Computed values

8H-SiC in P6$_3$mc, $\mathrm{Al_{Si}}$, site 2b at 1/3 2/3 0.75, in the growth that favours it most
functional: r2SCAN with HSE06 band edges
remark: further charges may be stable
charge-state -1 formation energy (E$_F$ at the VB maximum): 2.18 eV

HgCd$_3$Te$_4$ in P$\bar{4}$m2, $\mathrm{F_{Te}}$, site 2g at 0 0.5 0.13, in the growth that favours it most
functional: r2SCAN+rVV10 with HSE06 band edges
charge-state +1 formation energy (E$_F$ at the VB maximum): 0.50 eV
charge-state -1 formation energy (E$_F$ at the VB maximum): 2.04 eV

luzonite-type InGa$_3$As$_4$, $\mathrm{As_{In}}$, in the growth that favours it most
functional: r2SCAN+rVV10 with HSE06 band edges
charge-state +2 formation energy (E$_F$ at the VB maximum): 0.26 eV
charge-state +1 formation energy (E$_F$ at the VB maximum): 0.72 eV
charge-state 0 formation energy (E$_F$ at the VB maximum): 1.58 eV
charge-state -1 formation energy (E$_F$ at the VB maximum): 3.27 eV

SrSn3S4 in Pm, Fe on Sn's site, site 1a at 0.21 0 0.51, in the growth that favours it most
functional: r2SCAN+rVV10 with HSE06 band edges
charge-state 0 formation energy (E$_F$ at the VB maximum): 0.98 eV
charge-state -1 formation energy (E$_F$ at the VB maximum): 1.92 eV
charge-state -2 formation energy (E$_F$ at the VB maximum): 3.17 eV

CsTmS$_2$ in R$\bar{3}$m, $\mathrm{V_{Tm}}$, in the growth that favours it most
functional: r2SCAN+rVV10 with HSE06 band edges
remark: further charges may be stable
charge-state -3 formation energy (E$_F$ at the VB maximum): 7.66 eV

type-II clathrate Ge in Fd-3m, interstitial Li, in the growth that favours it most
functional: r2SCAN with HSE06 band edges
charge-state +1 formation energy (E$_F$ at the VB maximum): -0.70 eV
charge-state 0 formation energy (E$_F$ at the VB maximum): 0.70 eV

SrGeTeO6 in P312, Cr on Te's site, in the growth that favours it most
functional: r2SCAN with HSE06 band edges
remark: further charges may be stable
charge-state -4 formation energy (E$_F$ at the VB maximum): 19.82 eV

BaTiO3 in C2221, F on O's site, site 4b at 0 0.52 0.25, in the growth that favours it most
functional: r2SCAN with HSE06 band edges
remark: further charges may be stable
charge-state +1 formation energy (E$_F$ at the VB maximum): -3.60 eV

Ba$_3$(AsO$_4$)$_2$ in R$\bar{3}$m, $\mathrm{Mo_{As}}$, in the growth that favours it most
functional: r2SCAN with HSE06 band edges
charge-state +1 formation energy (E$_F$ at the VB maximum): -3.75 eV
charge-state 0 formation energy (E$_F$ at the VB maximum): 0.81 eV
charge-state -1 formation energy (E$_F$ at the VB maximum): 6.21 eV

Al$_2$MoO$_6$ in P4$_2$/mnm, $\mathrm{Mg_{Al}}$, in the growth that favours it most
functional: r2SCAN with HSE06 band edges
remark: further charges may be stable
charge-state 0 formation energy (E$_F$ at the VB maximum): 1.76 eV
charge-state -1 formation energy (E$_F$ at the VB maximum): 2.21 eV

SrGaTaO$_5$ in C2/c, $\mathrm{V_{O}}$, site 8f at 0.2 0.44 0.91, in the growth that favours it most
functional: r2SCAN with HSE06 band edges
remark: further charges may be stable
charge-state +2 formation energy (E$_F$ at the VB maximum): -5.09 eV
charge-state +1 formation energy (E$_F$ at the VB maximum): -1.45 eV
charge-state 0 formation energy (E$_F$ at the VB maximum): 1.51 eV

Sr₂CoTaO₆ in Fm-3m, cubic, Sr antisite on the Ta site, in the growth that favours it most
functional: r2SCAN with HSE06 band edges
remark: further charges may be stable
charge-state -3 formation energy (E$_F$ at the VB maximum): 10.60 eV